DFT results

| formula | space group | theory | bulk modulus B [GPa] |
|---|---|---|---|
| Sn2LaCa3 | Pmc21 | DFT-r2SCAN | 38 |
| AgNiTi | I4mm | DFT-r2SCAN | 150 |
| GaCoSc | P-62m | DFT-r2SCAN | 108 |
| Al7AgBa2 | P-4m2 | DFT-r2SCAN | 55 |
| ScTbSb | P4/nmm | r2SCAN+rVV10 | 77 |
| ordered Mg0.5Cd0.5O | I-42d | DFT-r2SCAN | 115 |
| RuS2O8 | C2/m | r2SCAN+rVV10 | 25 |
| Sr3Mn2O6 | R-3c | r2SCAN+U | 121 |